EuAg2SiS4 (space group I222) was studied in r2SCAN shifted to the HSE06 gap, where its refractive index at 589 nm (along a) equals 2.65, its refractive index at 589 nm (along b) equals 2.66 and its refractive index at 589 nm (along c) equals 2.53.